DFT results

When Hg₃Te₂Br₂(100) (I2₁3, #199) (terminated by a half layer of Br, with a half layer of Hg, a half layer of Br and Hg beneath, from the bulk band edges) is calculated with r2SCAN+rVV10, the electron affinity is 4.76 eV.

We ran DFT-HSE06 on the (021) surface of InGa7N8 (Cm) (ending in Ga4N3 over N, from the bulk band edges) and found that its electron affinity is 3.73 eV.